thermal ALD of CoAl on Al/Co-terminated CoAl(110) from Co2(CO)8, then AlH3(N(CH3)3) (doses: 10 Pa for 2 s then 100 Pa for 10 s, with 5 s purges) was studied in a mean-field microkinetic model on RPBE//rev-vdW-DF2 (worse than guessing on published processes) (remark: this model missed its lab check; growth from the precursor alone may be false; the model has no sink for the precursor's carbon, so any that stays limits growth; unlimited, CVD-like growth from an endless supply of gas, off the film's composition, with solid C favoured; the co-reactant alone keeps depositing its own metal), where its net per-cycle Al growth at 300 °C equals 2.1e+06 atoms/nm², its net per-cycle Co growth at 300 °C equals 170000 atoms/nm², its net per-cycle Al growth at 400 °C equals 1.1e+07 atoms/nm² and its net per-cycle Co growth at 400 °C equals 160000 atoms/nm².

thermal ALD of NiAl on the Al/Ni termination of NiAl(110) with Ni(acac)2 in the first half-cycle and Al(CH₃)₃ in the second (doses: 10 Pa for 2 s then 100 Pa for 10 s, with 5 s purges, acac: acetylacetonate) was studied in a mean-field microkinetic model on rev-vdW-DF2 (worse than guessing on published processes) (remark: this model missed its lab check; the model has no sink for the precursor's carbon, so any that stays limits growth; no growth of NiAl, with solid C favoured; that may be false, as this functional puts deposition too far uphill; not yet steady), where its net per-cycle Al growth at 100 °C equals 0.00 atoms/nm², its net per-cycle Ni growth at 100 °C equals 0.018 atoms/nm², its net per-cycle Al growth at 200 °C equals 0.042 atoms/nm², its net per-cycle Ni growth at 200 °C equals 0.060 atoms/nm², its net per-cycle Al growth at 300 °C equals 0.0089 atoms/nm² and its net per-cycle Ni growth at 300 °C equals 0.00 atoms/nm².

Within a mean-field microkinetic model on r2SCAN+rVV10//rev-vdW-DF2 (worse than guessing on published processes), thermal ALD of TiAl on Al-terminated γ-TiAl(110) from Ti(N(CH3)2)4, then AlH(CH3)2 (doses: 10 Pa for 2 s then 100 Pa for 10 s, with 5 s purges) (remark: this model missed its lab check; the model has no sink for the precursor's carbon, so any that stays limits growth; some by-products' volatility is assumed; saturation is unsure, as dense layers rebuild the surface; the slab's lower magnetic state isn't used; growth, off the film's composition, with solid AlN favoured; the co-reactant alone keeps depositing its own metal) is found to have a net per-cycle Al growth at 300 °C of 9.8 atoms/nm² and a net per-cycle Ti growth at 300 °C of 0.70 atoms/nm².

Within a mean-field microkinetic model on rev-vdW-DF2 (worse than guessing on published processes), thermal ALD of Al3Ta on Al-terminated Al3Ta(110) from TaCp(CO)4, then Al(N(CH3)2)3, then H2 (doses: 10 Pa for 2 s then 100 Pa for 10 s then 100 Pa for 10 s, with 5 s purges) (remark: this model missed its lab check; the model has no sink for the precursor's carbon, so any that stays limits growth; no growth of Al3Ta, with solid TaC favoured; that may be false, as this functional puts deposition too far uphill) is found to have a net per-cycle Al growth at 200 °C of 0.00 atoms/nm² and a net per-cycle Ta growth at 200 °C of 0.00 atoms/nm².

thermal ALD of CuAl2 on Al-terminated θ-CuAl2(001) from [Cu(iPr-amd)]2, then Al(CH3)3 (doses: 10 Pa for 2 s then 100 Pa for 10 s, with 5 s purges, iPr-amd: N,N'-diisopropylacetamidinate) was studied in a mean-field microkinetic model on rev-vdW-DF2 (worse than guessing on published processes) (remark: this model missed its lab check; the precursor already loosens a ligand as it lands; the model has no sink for the precursor's carbon, so any that stays limits growth; saturation is unsure, as dense layers rebuild the surface; no growth of CuAl2, with solid C favoured; that may be false, as this functional puts deposition too far uphill; not yet steady), where its net per-cycle Al growth at 300 °C equals 0.089 atoms/nm² and its net per-cycle Cu growth at 300 °C equals 0.15 atoms/nm².

Within a mean-field microkinetic model on r2SCAN+rVV10//rev-vdW-DF2 (worse than guessing on published processes), thermal ALD of RhAl on Al/Rh-terminated RhAl(110) from Rh(Me-amd)(CO)2, then Al(C2H5)3 (doses: 10 Pa for 2 s then 100 Pa for 10 s, with 5 s purges, Me-amd: N,N'-dimethylacetamidinate) (remark: this model missed its lab check; growth from the precursor alone may be false; the precursor already loosens a ligand as it lands; the model has no sink for the precursor's carbon, so any that stays limits growth; unlimited, CVD-like growth from an endless supply of gas, off the film's composition, with solid C favoured) is found to have a net per-cycle Al growth at 100 °C of 0.00 atoms/nm², a net per-cycle Rh growth at 100 °C of 0.84 atoms/nm², a net per-cycle Al growth at 200 °C of 0.084 atoms/nm², a net per-cycle Rh growth at 200 °C of 360 atoms/nm², a net per-cycle Al growth at 300 °C of 7.4 atoms/nm² and a net per-cycle Rh growth at 300 °C of 38000 atoms/nm².

Within a mean-field microkinetic model on r2SCAN+rVV10//rev-vdW-DF2 (worse than guessing on published processes), the three-pulse thermal ALD process for Al₃Ti with Ti(C₆H₆)₂ first, Al(CH₃)₃ second and H₂ third on Al-terminated Al₃Ti(110) (doses: 10 Pa for 2 s then 100 Pa for 10 s then 100 Pa for 10 s, with 5 s purges) (remark: this model missed its lab check; the model has no sink for the precursor's carbon, so any that stays limits growth; saturation is unsure, as dense layers rebuild the surface; no growth of Al3Ti, with solid C favoured; that may be false, as this functional puts deposition too far uphill; the co-reactant alone keeps depositing its own metal; the lack of growth may be false, as a ligand can't leave in the model) is found to have a net per-cycle Al growth at 300 °C of 0.70 atoms/nm² and a net per-cycle Ti growth at 300 °C of 0.00 atoms/nm².

ScCl₃/Al(CH₃)₃ thermal ALD of Al₃Sc (ScCl₃ dosed first) on Al/Sc-terminated Al₃Sc(111) (doses: 10 Pa for 2 s then 100 Pa for 10 s, with 5 s purges) was studied in a mean-field microkinetic model on r2SCAN+rVV10//rev-vdW-DF2 (worse than guessing on published processes) (remark: this model missed its lab check; saturation is unsure, as dense layers rebuild the surface; no growth of Al3Sc, with solid C favoured; that may be false, as this functional puts deposition too far uphill; not yet steady), where its net per-cycle Al growth at 100 °C equals 0.0055 atoms/nm², its net per-cycle Sc growth at 100 °C equals 0.00 atoms/nm², its net per-cycle Al growth at 200 °C equals 0.00 atoms/nm² and its net per-cycle Sc growth at 200 °C equals 0.00 atoms/nm².

Within a mean-field microkinetic model on RPBE//rev-vdW-DF2 (worse than guessing on published processes), the thermal ALD recipe for IrAl that doses Ir(acac)3 first, AlCl₃ second and H₂ last onto (110)-oriented, Al/Ir-terminated IrAl (doses: 10 Pa for 2 s then 100 Pa for 10 s then 100 Pa for 10 s, with 5 s purges, acac: acetylacetonate) (remark: this model missed its lab check; the model has no sink for the precursor's carbon, so any that stays limits growth; no growth of IrAl; that may be false, as this functional puts deposition too far uphill) is found to have a net per-cycle Al growth at 100 °C of 0.00 atoms/nm², a net per-cycle Ir growth at 100 °C of 0.00 atoms/nm², a net per-cycle Al growth at 200 °C of 0.00 atoms/nm², a net per-cycle Ir growth at 200 °C of 0.00 atoms/nm², a net per-cycle Al growth at 300 °C of 0.00 atoms/nm² and a net per-cycle Ir growth at 300 °C of 0.00 atoms/nm².

thermal ALD of RuAl on Al-terminated RuAl(100) from RuCp2, then Al(CH3)3 (doses: 10 Pa for 2 s then 100 Pa for 10 s, with 5 s purges) was studied in a mean-field microkinetic model on RPBE//rev-vdW-DF2 (worse than guessing on published processes) (remark: this model missed its lab check; the model has no sink for the precursor's carbon, so any that stays limits growth; no growth of RuAl; that may be false, as this functional puts deposition too far uphill; not yet steady), where its net per-cycle Al growth at 300 °C equals 0.060 atoms/nm² and its net per-cycle Ru growth at 300 °C equals 0.00 atoms/nm².